Computed values

Formula & Symmetry & System & Method & Remark & Result \\
\hline
bare TiN(100) surface & - & tetrakis(dimethylamido)molybdenum adsorbed on a full inhibitor layer of aniline (bound by aniline → C6H6N* + ½ H2; 4.5 per nm²), less one molecule per cell,, supercell area of 1.78 nm² & optB88-vdW//r2SCAN+rVV10 & not checked against measurements & energy of molecular adsorption, with negative values meaning bound -1.07 eV \\
cubic In$_3$AlAs$_4$ & P-43m & point defect Sb$_{Al}$, ordered alloy & HSE & - & d$_{NN}$(Sb–As) at q = +2 2.62 Å; Sb displacement from the ideal lattice site, charge state +2 0.00 Å \\
amorphous InGaZnO_x (In/Ga/Zn molar ratio 2/1/1) & - & O atom (bonded to 3 In and 1 Ga; 3.33 Å from the defect) at an O vacancy holding two H (charge 0; as two H on metals; the missing O was bonded to 3 In and 1 Zn; nearest metals In at 2.0 Å, In at 2.2 Å, In at 2.3 Å, Zn at 3.1 Å and Ga at 3.6 Å) & HSE06 on r2SCAN geometries & such values missed their lab check; a learned potential made the glass & C_Q (e²qQ/h) of ¹⁷O -2.77 MHz \\
SiCl$_3$N(CH$_3$)$_2$* → N(CH$_3$)$_2$* + SiCl$_3$* on Si-terminated NbSi$_2$(10-12) & - & - & harmonic transition-state theory on rev-vdW-DF2 & this method missed its lab check on barriers & base-10 logarithm of the forward reaction rate constant in s⁻¹ at 200 °C 0.6; base-10 logarithm of the forward reaction rate constant in s⁻¹ at 300 °C 2.6; base-10 logarithm of the forward reaction rate constant in s⁻¹ at 400 °C 4.0; log10 of the reverse rate constant in s⁻¹ at 300 °C, per site at unit coverages -5.3; log10 of the reaction probability per incident gas molecule at 300 °C -9.3 \\
Ru(0001) with one hcp-bound O atom per four top-layer Ru atoms (2×2 periodicity) & - & surface O atom (bonded to Ru, and to Si of the adsorbate; 0.8 Å above the adsorbate-free surface's top heavy atom) beside reacted SiH2I2 (split into HISi (on O and Ru), H (on Ru) and I (on Ru)), adsorption density 0.99 nm⁻² & r2SCAN ΔSCF on r2SCAN+rVV10 geometries & its lab check passed, but had no case like this; other products may be lower & binding energy E$_b$ of the oxygen 1s level with respect to the Fermi energy after calibration to one experimental line 529.22 eV \\
diamond cubic Si & - & nearest-neighbor Sn$_{Si}$–Fe$_{i}$ pair, charge +1, spin 3/2, about C2v symmetry, nucleus: Sn with 4 Si at 2.53 to 2.61 Å and 1 Fe at 2.76 Å, part of the defect, 2.76 Å from the atom with the most spin & DD-PBE0 on HSE06 geometries & the isotropic part lacks core polarization & isotropic ¹¹⁹Sn hyperfine coupling constant A$_{iso}$ -22.8 MHz; axial hyperfine parameter b(¹¹⁹Sn) in A∥ = a + 2b -30.6 MHz \\
SiOCH model surface of methylated a-SiO$_2$ (2.8 Si-CH$_3$/nm², 1.4 OH/nm²) & - & reaction O-[C4H12NSi]* + HfCl4 → O-HfCl3* + [C4H12NSi]Cl at a full inhibitor layer of bis(dimethylamino)dimethylsilane (bound by SiMe2(NMe2)2 + H* → SiC4H12N* + C2H7N; 0.7 per nm²), cell footprint 1.45 nm², gas pressure set to 10 Pa & transition-state theory on optB88-vdW//r2SCAN+rVV10 & not checked against measurements; one patch of a glass that a learned potential made; the slab may have a lower form; with estimated vibrations & log k (base 10, k in s⁻¹) for the surface reaction from the adsorbed state at 250 °C -4.6 \\
carbon-depositing step CCCCC* → CCCC* + C* on aluminum-terminated RuAl(100) & - & - & harmonic transition-state theory on rev-vdW-DF2 & this method missed its lab check on barriers; a much lower path may exist & base-10 logarithm of the forward reaction rate constant in s⁻¹ at 200 °C -7.6; base-10 logarithm of the forward reaction rate constant in s⁻¹ at 300 °C -3.9; base-10 logarithm of the forward reaction rate constant in s⁻¹ at 400 °C -1.3; log10 of the reverse rate constant in s⁻¹ at 300 °C, per site at unit coverages 4.1 \\